First-principles data

MgScZr (P3m1) | optPBE-vdW | volume 23.6 Å³/atom